First-principles data

PbMgF6 (R-3, No. 148), calculated at 600 K / r2SCAN meta-GGA / median mean free path of heat-carrying phonons 9.1 nm / median group velocity of heat-carrying phonons 2.5 km s⁻¹ / median phonon lifetime (heat-carrying modes) 3.6 ps
YSi3N5 (P212121), at 300 K / r2SCAN meta-GGA / median mean free path of heat-carrying phonons 43 nm / median group velocity of heat-carrying phonons 3.9 km s⁻¹ / median phonon lifetime (heat-carrying modes) 11 ps
RbGaPH (P3m1, No. 156), calculated at 300 K / r2SCAN meta-GGA / median mean free path of heat-carrying phonons 12 nm / median group velocity of heat-carrying phonons 2.2 km s⁻¹ / median phonon lifetime (heat-carrying modes) 5.9 ps
Na2Ti3Cl8 (C2/m, No. 12), calculated at 300 K / r²SCAN+U / median mean free path of heat-carrying phonons 14 nm / median group velocity of heat-carrying phonons 2.1 km s⁻¹ / median phonon lifetime (heat-carrying modes) 5.8 ps
Ba2V2O7 (P-1, No. 2), calculated at 600 K / r2SCAN meta-GGA / median mean free path of heat-carrying phonons 5.1 nm / median group velocity of heat-carrying phonons 1.9 km s⁻¹ / median phonon lifetime (heat-carrying modes) 2.1 ps
InMoO4 (Cmmm, No. 65), calculated at 600 K / r²SCAN+U / median mean free path of heat-carrying phonons 7.8 nm / median group velocity of heat-carrying phonons 3.7 km s⁻¹ / median phonon lifetime (heat-carrying modes) 1.9 ps
Ge2S3 (Pnma, No. 62), calculated at 600 K / r²SCAN+rVV10 / median mean free path of heat-carrying phonons 7.0 nm / median group velocity of heat-carrying phonons 2.1 km s⁻¹ / median phonon lifetime (heat-carrying modes) 2.8 ps
BaSrCaSeO6 (F-43m, No. 216), calculated at 300 K / r2SCAN meta-GGA / median mean free path of heat-carrying phonons 3.1 nm / median group velocity of heat-carrying phonons 2.4 km s⁻¹ / median phonon lifetime (heat-carrying modes) 1.6 ps